Task: estimate the r2SCAN+rVV10 result for anatase TiO2 with 2 Ga for Ti and 1 O vacancy in 12 formula units (lowest arrangement found, stress-free) (remark: this method missed its lab check; these methods wrongly put other TiO2 phases below rutile).
Answer: total energy referenced to the rutile polymorph -10.4 meV per formula unit

Q: What does rev-vdW-DF2 give for substitutional O (Ru site, 2.2 Å deep) in Ru/Si-terminated RuSi(110) (CsCl prototype) (O displaced from the lattice site after relaxation) (remark: metastable, as the impurity lies over 1 eV lower away from the site)?
A: The perpendicular height of oxygen measured from the outermost atoms of the clean surface is -2.72 angstrom, the off-site relaxation distance of oxygen is 1.13 angstrom, the nearest-neighbor O–Si distance is 1.76 angstrom, the net charge on oxygen (Bader partitioning) is -1.49 e and the largest atomic displacement in the host lattice is 0.18 angstrom.